DFT results

Within HSE06, FrSnBr3 (francium tin bromide) (Pm-3m) is found to have a calculated minimum direct band gap of 0.72 eV, a calculated band gap with SOC of 0.34 eV and a calculated lowest direct bandgap including spin-orbit interaction of 0.34 eV.
Within HSE06, Li3LaY2Se6 (C2/m) is found to have a calculated minimum direct band gap of 2.94 eV and a calculated band gap with SOC of 2.35 eV.
Within r2SCAN, K3NpO6H2 (Pccn) is found to have a calculated minimum direct band gap of 1.64 eV and a calculated band gap with SOC of 1.37 eV.
SnGeOF2 (C2/m) was studied in r²SCAN+rVV10, where its calculated minimum direct band gap equals 3.27 eV and its calculated band gap with SOC equals 3.11 eV.
CuMnCl5 (C2/c) was studied in r²SCAN+U+rVV10, where its calculated minimum direct band gap equals 0.13 eV.
RbTlAgCl6 (rubidium thallium silver chloride) (C2) was studied in r²SCAN+rVV10, where its calculated minimum direct band gap equals 0.75 eV and its calculated band gap with SOC equals 0.67 eV.
CaCO3·H2O (P3_1) was studied in HSE06, where its calculated minimum direct band gap equals 7.46 eV and its calculated band gap with SOC equals 7.42 eV.
perovskite PuCrO3 was studied in HSE06, where its calculated minimum direct band gap equals 2.60 eV.
Within HSE06, Sb2TeSe2 (R-3m) is found to have a calculated minimum direct band gap of 0.76 eV, a calculated band gap with SOC of 0.51 eV and a calculated lowest direct bandgap including spin-orbit interaction of 0.51 eV.
Li3Ce2NpSe6 (lithium cerium neptunium selenide) (C2/m) was studied in HSE06, where its calculated minimum direct band gap equals 2.06 eV.
TlErTe2 (thallium erbium telluride) (R-3m) was studied in HSE06 (remark: 4f levels left out), where its calculated minimum direct band gap equals 2.01 eV, its calculated band gap with SOC equals 0.83 eV and its calculated lowest direct bandgap including spin-orbit interaction equals 1.79 eV.
Within HSE06, SrCa3Ge2 (Pmc21) is found to have a calculated minimum direct band gap of 0.82 eV and a calculated band gap with SOC of 0.81 eV.